An arsenic–vacancy defect pair (As_Si–V_C) in 4H-silicon carbide (space group No. 186) (most stable configuration of each charge state) was studied in HSE06 (remark: it may have changed its form; not checked against measurements), where its change in defect formation energy at +2% biaxial strain in the (001) plane for charge state -1, with the Fermi level at the VBM equals -460 meV.